NaAlSe2 (I-42d) by HSE06 hybrid DFT → calculated smallest direct gap 3.69 eV, mass density 3.25 g/cm^3, energy relative to competing phases -60 meV per atom
potassium digermanate (K₂Ge₂O₅) (Cc, No. 9) by r2SCAN+rVV10 → net magnetization 0.00 μB per atom
Ca2ScTaO6 (P21/c) by DD-r2SCANH with spin-orbit coupling → DD-r²SCANH direct–fundamental gap difference E_g,dir − E_g 0.00 eV
TlBa₂TeO₆ (R3̄, No. 148) by r2SCAN meta-GGA → formation energy from the elements -1.98 eV/atom
Li₂Si₇O₁₅ (Aem2, No. 39) by r2SCAN meta-GGA → high-frequency dielectric constant ε_∞ 2.33
CsNbMoO₆ (Imma, No. 74) by HSE06 hybrid DFT (remark: without LO-TO splitting) → top zone-centre optical mode 935 cm-1
LiSn₂ (P4/mmm, No. 123) by r2SCAN meta-GGA → formation energy from the elements -0.10 eV/atom
TiMoTc2 (Fm-3m) by r2SCAN meta-GGA → electrical resistivity due to phonon scattering at room temperature in the direction of highest conductivity, calculated with r²SCAN 10.48 μΩ·cm, maximum-to-minimum directional resistivity ratio from the r²SCAN functional 1, phonon-limited resistivity at 77 K from the Ziman formula (r2SCAN) 1.03 μΩ·cm, temperature coefficient of the phonon-limited resistivity at room temperature in r2SCAN 0.39 % per K, Drude relaxation time at room temperature 25.5 fs, Drude plasma frequency calculated with r2SCAN 4.28 eV